Computed values

r2SCAN with half a core hole predicts that an O atom (neighbours Ga at 1.89 Å (which has 4 O), Zn at 2.00 Å (4 O), Zn at 2.12 Å (4 O), Zn at 2.13 Å (4 O); 2.41 Å from the defect) at an O vacancy (charge 0; the missing O was bonded to 1 In and 3 Zn; nearest metals In at 1.5 Å, Zn at 2.0 Å, Zn at 2.1 Å, Zn at 2.2 Å and Ga at 3.9 Å) in InGaZnO4 in the amorphous phase (convolved with a 1 eV broadening function, energies calibrated on the observed peak of ZnO) (remark: such values missed their lab check; a learned potential made the glass) has an O K-edge XANES onset energy at σ = 0.25 Mb of 532.19 eV, a centroid energy of the O K-edge absorption spectrum between 528 and 548 eV of 538.58 eV, an energy of the 1st of 3 peaks in the oxygen K-edge X-ray absorption spectrum of 535.6 eV, an energy position of oxygen K-edge XANES peak 2 of 3 of 538.8 eV and an O K-edge XAS peak energy E_peak (3rd of 3) of 544.8 eV.